DFT results

[r²SCAN+rVV10] substrate-free ZrO2 film 8 cation layers thick, cut parallel to the (112) plane of the tetragonal P42/nmc crystal, indexed on a 3.6 × 3.6 × 5.2 Å cell, at +3% biaxial strain, bare (remark: not checked against measurements; it may have no barrier to the lower form; only metastable; the k-mesh can miss a band edge): electron affinity from the bulk CBM, averaged over both surfaces = 1.71 eV
[r²SCAN+rVV10] vacuum-separated Hf0.5Zr0.5O2 (-111) slab containing 8 cation layers and constructed from the monoclinic structure (space group P21/c), Hf and Zr in alternate planes, in-plane lattice relaxed, with areas as cut, bare (remark: not checked against measurements; the k-mesh can miss a band edge): electron affinity from the bulk band edge for the surface with the higher vacuum level = 2.98 eV, electron affinity from the bulk CBM at the surface with the lower vacuum level = 2.93 eV
[one-shot HSE06 on r²SCAN+rVV10 orbitals and geometries] a free-standing (110) film of 6 cation layers cut from tetragonal (P42/nmc) HfO2, indexed on a 3.6 × 3.6 × 5.2 Å cell, with 3 H2O taken up on each face per 26 Å² cell (remark: not checked against measurements; some molecules are loosely bound and turn easily; sensitive to the arrangement of H; the k-mesh can miss a band edge): electron affinity from the bulk CBM, averaged over both surfaces = 0.43 eV